Computed values

* AlCr gate on a-Al<sub>2</sub>O<sub>3</sub>: r2SCAN (remark: a learned potential made the glass; this method failed a lab check: effective work function on HfO₂) effective work function 3.67 eV
* Sr<sub>3</sub>Fe gate on a-Al<sub>2</sub>O<sub>3</sub>: r2SCAN (remark: a learned potential made the glass; this method failed a lab check: effective work function on HfO₂) effective work function 3.38 eV
* GaSc gate on a-HfO<sub>2</sub>: r2SCAN (remark: a learned potential made the glass; this method failed a lab check: effective work function on HfO₂) effective work function 3.29 eV
* Ti<sub>3</sub>Al gate on a-SiO<sub>2</sub>: r2SCAN (remark: a learned potential made the glass) effective work function 3.96 eV, vacuum work function of the electrode cleaved from the insulator 3.67 eV, unrelaxed W<sub>sep</sub> 2.44 J/m²
* Mg<sub>3</sub>Ru gate on a-ZrO<sub>2</sub>: r2SCAN (remark: a learned potential made the glass; this method failed a lab check: effective work function on HfO₂) effective work function 3.52 eV
* Al<sub>3</sub>Lu gate on a-ZrO<sub>2</sub>: r2SCAN (remark: a learned potential made the glass; this method failed a lab check: effective work function on HfO₂) effective work function 3.66 eV
* Bi3Ir on amorphous ZrO2: r2SCAN (remark: a learned potential made the glass; this method failed a lab check: effective work function on HfO₂) effective work function 4.32 eV
* ZrSi gate on a-ZrO<sub>2</sub>: r2SCAN (remark: a learned potential made the glass; this method failed a lab check: effective work function on HfO₂) effective work function 3.74 eV
* HfLu gate on a-ZrO<sub>2</sub>: r2SCAN (remark: a learned potential made the glass; this method failed a lab check: effective work function on HfO₂) effective work function 3.61 eV
* Co<sub>3</sub>Nb gate on a-ZrO<sub>2</sub>: r2SCAN (remark: a learned potential made the glass; this method failed a lab check: effective work function on HfO₂) effective work function 4.23 eV
* Ir<sub>3</sub>Ta gate on a-ZrO<sub>2</sub>: r2SCAN (remark: a learned potential made the glass; this method failed a lab check: effective work function on HfO₂) effective work function 4.51 eV
* Ru<sub>3</sub>Ti gate on a-ZrO<sub>2</sub>: r2SCAN (remark: a learned potential made the glass; this method failed a lab check: effective work function on HfO₂) effective work function 4.28 eV
* Ir<sub>3</sub>Zn gate on a-HfO<sub>2</sub>: r2SCAN (remark: a learned potential made the glass; this method failed a lab check: effective work function on HfO₂) effective work function 4.52 eV
* TiV gate on a-Al<sub>2</sub>O<sub>3</sub>: r2SCAN (remark: a learned potential made the glass; this method failed a lab check: effective work function on HfO₂) effective work function 3.68 eV
* InTi gate on a-HfO<sub>2</sub>: r2SCAN (remark: a learned potential made the glass; this method failed a lab check: effective work function on HfO₂) effective work function 3.72 eV
* AgCa on amorphous ZrO2: r2SCAN (remark: a learned potential made the glass; this method failed a lab check: effective work function on HfO₂) effective work function 3.56 eV
* NbRu on amorphous Al2O3: r2SCAN (remark: a learned potential made the glass; this method failed a lab check: effective work function on HfO₂) effective work function 4.09 eV
* Al<sub>3</sub>Ni gate on a-ZrO<sub>2</sub>: r2SCAN (remark: a learned potential made the glass; this method failed a lab check: effective work function on HfO₂) effective work function 3.65 eV
* Zn<sub>3</sub>V gate on a-SiO<sub>2</sub>: r2SCAN (remark: a learned potential made the glass) effective work function 4.03 eV, vacuum work function of the electrode cleaved from the insulator 4.32 eV, unrelaxed W<sub>sep</sub> 0.175 J/m²
* ScTi gate on a-ZrO<sub>2</sub>: r2SCAN (remark: a learned potential made the glass; this method failed a lab check: effective work function on HfO₂) effective work function 3.65 eV
* Be gate on a-SiO<sub>2</sub>: r2SCAN (remark: a learned potential made the glass) effective work function 3.78 eV, vacuum work function of the electrode cleaved from the insulator 4.36 eV, unrelaxed W<sub>sep</sub> 1.83 J/m²
* BeHf gate on a-HfO<sub>2</sub>: r2SCAN (remark: a learned potential made the glass; this method failed a lab check: effective work function on HfO₂) effective work function 3.51 eV
* Ti3Mo on amorphous ZrO2: r2SCAN (remark: a learned potential made the glass; this method failed a lab check: effective work function on HfO₂) effective work function 3.77 eV
* Rh<sub>3</sub>Bi gate on a-SiO<sub>2</sub>: r2SCAN (remark: a learned potential made the glass) effective work function 4.11 eV, vacuum work function of the electrode cleaved from the insulator 4.08 eV, unrelaxed W<sub>sep</sub> 0.077 J/m²